According to MS-B86bl, Mg₅Co (No. 123) has a density of states within about 0.2 eV of the Fermi energy of 0.435 states/eV per atom.

At the LAK level, CaPdAl₆ (No. 123) shows a density of states within about 0.2 eV of the Fermi energy of 0.271 states/eV per atom.

According to DFT (LDA), C15 HfV₂ (No. 227) has a density of states within about 0.2 eV of the Fermi energy of 2.211 states/eV per atom.

At the DFT (r2SCAN) level, Ir₃PtAl₄ (No. 123) shows a density of states within about 0.2 eV of the Fermi energy of 0.178 states/eV per atom.

At the DFT (PBEsol) level, BaPtN (P42/mmc) shows a density of states within about 0.2 eV of the Fermi energy of 0.282 states/eV per atom, a G_Hill of 45.32 GPa, an aggregate Young's modulus Y (VRH) of 118.7 GPa, an elastic stiffness coefficient c11 of 270.9 GPa, an elastic stiffness coefficient c12 of 57.71 GPa and an elastic stiffness coefficient c13 of 53.82 GPa.

According to OFR2, WRuIr₂ (No. 63) has a density of states within about 0.2 eV of the Fermi energy of 0.411 states/eV per atom.

At the AM05 level, Pt₅Ag₃ (No. 65) shows a density of states within about 0.2 eV of the Fermi energy of 0.872 states/eV per atom.

According to r2SCAN+SOC, MoSi₄C₅ (No. 156) has a density of states within about 0.2 eV of the Fermi energy of 0.145 states/eV per atom.

According to r2SCAN-L, Ti₆AlSb₂ (No. 189) has a density of states within about 0.2 eV of the Fermi energy of 0.475 states/eV per atom.

According to optB86b-vdW, MnCo₄Ga₃ (No. 166) has a density of states within about 0.2 eV of the Fermi energy of 0.526 states/eV per atom, a spin polarization ratio near the Fermi energy of 46.99 % and a maximum spin magnetic moment on a single atom of 2.997 μ_B.

According to LAK, Mn2FeNi (Pmm2) (at 6 GPa) has a density of states within about 0.2 eV of the Fermi energy of 1.042 states/eV per atom and a Fermi-surface average of vF of 2.268 10⁵ m/s.

According to hybrid DFT (HSE06), LiRh₂Ge (No. 225) has a density of states within about 0.2 eV of the Fermi energy of 0.199 states/eV per atom and a Fermi-surface average of vF of 10.81 10⁵ m/s.